Calculated properties

Formula, Symmetry, Theory, Remark, Energy of formation [eV per atom]
InAuB2C2, P-3m1, DFT (LDA), doubtful: it includes the strain energy of another functional's geometry, 0.54